{"formula": "Ti5Al2C3", "sg": "R-3m", "case": "V substituting for Al, 1 in 8", "xc": "r²SCAN", "density of electronic states g(E) within roughly 0.4 eV on either side of the Fermi level [states/eV per atom]": 0.400, "spin polarization near the Fermi level [%]": 1.55, "net spin magnetic moment per cell [μ_B]": 2.793, "maximum atom-resolved spin moment [μ_B]": 2.248}
{"formula": "Sc5Si3", "sg": "P63/mcm", "case": "Bi substituting for Sc (8-fold site), 5% Bi", "xc": "HSE", "density of electronic states g(E) within roughly 0.4 eV on either side of the Fermi level [states/eV per atom]": 0.441}